Within r2SCAN+U, NaCd$_2$MoF$_8$ [Cmmm, no. 65] is found to have a magnetisation of 0.20 T.
SrHf$_2$Pt$_2$ [I4/mmm, no. 139] was studied in r²SCAN, where its mean Bader charge (Sr) equals 1.35 e, its mean Bader charge (Hf) equals 1.50 e and its mean Bader charge (Pt) equals -2.18 e.
ZnSn$_2$ [Fm-3m, no. 225] was studied in r²SCAN, where its reflectance (450 nm) equals 81 %, its reflectance (550 nm) equals 91 %, its reflectance (633 nm) equals 92 % and its reflectance (650 nm) equals 92 %.
Within r²SCAN, Sr2In3Ge [Cm] is found to have a formation energy of -0.53 eV per atom.
SrIn$_2$Si$_2$O$_8$ [P2$_1$/c, no. 14] was studied in r2SCAN shifted to the HSE06 gap, where its refractive index at long wavelengths equals 1.66, its electronic permittivity equals 2.75, its refractive index at 589 nm equals 1.68, its birefringence at long wavelengths equals 0.022, its birefringence at 589 nm equals 0.023 and its Abbe number equals 48.
Ca$_3$Ni$_2$Ga$_9$ [Immm, no. 71] was studied in r²SCAN, where its absorption of a small sphere in water (400 to 700 nm) equals 14 μm²/μm³ and its absorption of a small sphere in water (700 to 1350 nm) equals 4.3 μm²/μm³.
Mo$_{12}$PtGe$_3$ [Pmmm, no. 47] was studied in r²SCAN, where its states at Fermi level with spin-orbit coupling equals 0.45 per eV per atom.
Ni$_6$RhZn [Fmmm, no. 69] was studied in r²SCAN, where its states at the Fermi level equals 0.83 per eV per atom.
BaRh₂Sn₂Sr [P4mm] was studied in r²SCAN, where its quadrupole coupling size (Sr) equals 12.8 MHz, its highest NQR line (Sr) equals 2.13 MHz, its field gradient Vzz (Rh) equals 1.79 ×10²¹ V/m² and its field gradient's asymmetry (Rh) equals 0.63.
Within r2SCAN+rVV10, Cs$_2$RbZrCl$_6$ [R-3m, no. 166] is found to have a site moments (Zr) of 0.54 μB.
Tl$_2$PbHgBr$_6$ [R3, no. 146] was studied in r2SCAN+rVV10, where its formation energy equals -0.81 eV per atom.
Cs2Sr2BiSb [P4mm] was studied in r2SCAN+rVV10, where its nearest neighbours (Sr–Sb) equals 3.32 Å, its nearest neighbours (Sr–Bi) equals 3.37 Å, its nearest neighbours (Cs–Bi) equals 3.84 Å and its nearest neighbours (Cs–Sb) equals 3.85 Å.
Within r2SCAN+rVV10 shifted to the HSE06 gap, RbNaPuBr6 [P-31c] is found to have a refractive index at 589 nm (across c) of 1.88 and a refractive index at 589 nm (along c) of 1.84.
Ag4CuF6 [P4/mnc] was studied in HSE06, where its calculated band gap equals 2.43 eV.
Zr$_6$FeSi$_2$ [P-62m, no. 189] was studied in r²SCAN, where its net magnetic moment equals 0.27 μB per atom.
Within r2SCAN+rVV10, Rb$_2$PdTe$_2$ [Immm, no. 71] is found to have a distance to the next valence band of 0.17 eV.
Li$_2$PoO$_3$ [Cmme, no. 67] was studied in HSE06, where its calculated band gap equals 3.93 eV.
Within r²SCAN, Cs2TiH4F10 [P21/c] is found to have an electrons per atom (filled shells, F 2p) of 5.6 and a band centre from the valence band top (filled shells, F 2p) of -1.22 eV.
Within r2SCAN+U, NiSO4·H2O [C2/c] is found to have an electrons per atom (filled shells, Ni 3d) of 8.2, a band centre from the valence band top (filled shells, Ni 3d) of -2.40 eV, an electrons per atom (filled shells, H 1s) of 0.4, a band centre from the valence band top (filled shells, H 1s) of -7.84 eV, an electrons per atom (filled shells, S 3p) of 1.2 and a band centre from the valence band top (filled shells, S 3p) of -6.47 eV.
Ba$_3$Au$_2$In$_3$ [Cmcm, no. 63] was studied in r²SCAN, where its electrons per atom (filled shells, In 5p) equals 2.7 and its band centre from the Fermi level (filled shells, In 5p) equals -1.82 eV.
Mg$_4$MnTe$_5$ [I-4, no. 82] was studied in r2SCAN+rVV10, where its volume equals 33.0 Å³ per atom.
Zr$_5$Sn$_2$C$_3$ [R-3m, no. 166] was studied in r²SCAN, where its bulk modulus equals 149 GPa.
Ta4Ni9Cu3 [Pmm2] was studied in r²SCAN, where its states at the Fermi level equals 0.45 per eV per atom.
Within r²SCAN, YW$_3$B$_4$ [Pmm2, no. 25] is found to have an interband ε2 (3 eV) of 16 and an interband ε2 (5 eV) of 11.